First-principles data

r2SCAN meta-GGA run on BaSr2Mg2O5 (C2/m) finished: ρ = 4.925 g/cc, nearest-neighbor distance averaged over all atoms = 2.304 Å, cell parameter a = 11.81 Å, length of lattice vector b = 3.367 Å, unit-cell edge length c = 8.472 Å, conventional unit-cell parameter β = 118.0 °